DFT results

| compound | method | remark | log10 k_fwd (s⁻¹) at 200 °C | log10 k_fwd (s⁻¹) at 300 °C | log10 k_fwd (s⁻¹) at 400 °C | log10(k_rev/s⁻¹) at 300 °C, per site at unit coverages | log10 of the reactive sticking coefficient at 300 °C |
|---|---|---|---|---|---|---|---|
| reaction AlH(N(CH3)2)2* → AlH(N(CH3)2)* + N(CH3)2* on Al-terminated Ni2Al3(10-11) | harmonic transition-state theory on r2SCAN+rVV10//rev-vdW-DF2 | the same calculation in rev-vdW-DF2 missed its lab check on barriers | 6.1 | 7.4 | 8.3 | 7.6 | 0.0 |